Simulation summary

compound & space group & system & method & result \\
\hline
CaMgAu2Ga & I-4m2 & - & r²SCAN & ρλ product along [001] 13.84 10⁻¹⁶ Ω m² \\
ScCuSn & P6$_3$mc, hexagonal & - & GGA-PBEsol & ρλ product along [001] 90.34 10⁻¹⁶ Ω m² \\
RbCd$_5$ & P6/mmm, hexagonal & keeping the RbAu$_5$ lattice & GGA-PBEsol & ρλ product along [001] 9.525 10⁻¹⁶ Ω m² \\
La2Cu2GeSn & P-6m2 & - & r²SCAN & ρλ product along [001] 192.7 10⁻¹⁶ Ω m² \\
SrLa$_3$Zn$_2$ & P4/mmm, tetragonal & - & GGA-PBEsol & ρλ product along [001] 21.01 10⁻¹⁶ Ω m²; VRH Poisson's ratio 0.253; v$_L$ (polycrystal) 3.152 km s⁻¹; transverse sound velocity v$_t$ of the polycrystalline aggregate 1.812 km s⁻¹; θ$_D$^el 191.1 K \\
LaAu$_2$ZnAl$_2$ & P$\bar{3}$m1, trigonal & - & r²SCAN & ρλ product along [001] 20.31 10⁻¹⁶ Ω m² \\
hexagonal close-packed Rh & - & - & LDA & ρλ product along [001] 2.628 10⁻¹⁶ Ω m² \\
Hf$_3$Zn$_2$Ga & P4/mmm, tetragonal & - & r²SCAN & ρλ product along [001] 55.67 10⁻¹⁶ Ω m² \\
Pd$_5$In & P4/mmm, tetragonal & - & r²SCAN & ρλ product along [001] 10.75 10⁻¹⁶ Ω m² \\
Ti$_2$C & P4$_2$/mnm, tetragonal & keeping the Zr$_2$C lattice & GGA-PBEsol & ρλ product along [001] 10.11 10⁻¹⁶ Ω m² \\
YScSn & P4/nmm, tetragonal & - & r²SCAN & ρλ product along [001] 33.59 10⁻¹⁶ Ω m² \\
Ta$_2$Ge & I4/mcm, tetragonal & - & GGA-PBEsol & ρλ product along [001] 11.68 10⁻¹⁶ Ω m² \\
LaTiPt2Ge2 & P-3m1 & on the lattice of LaScPt2Ge2 & r²SCAN & ρλ product along [001] 16.54 10⁻¹⁶ Ω m² \\
Ca2RhZn3 & R-3m & - & r²SCAN & ρλ product along [001] 19.46 10⁻¹⁶ Ω m² \\
LuZrGe & P4/nmm, tetragonal & keeping the ScZrGe lattice & GGA-PBEsol & ρλ product along [001] 23.70 10⁻¹⁶ Ω m² \\
Ba3InO & Pm-3m & +1% biaxial strain in the (001) plane & r²SCAN & ρλ product along [001] 16.59 10⁻¹⁶ Ω m²; E$_{strain}$ 1.122 meV atom⁻¹; average in-plane stress (σ$_{xx}$ + σ$_{yy}$)/2 (tensile > 0) 0.500 GPa \\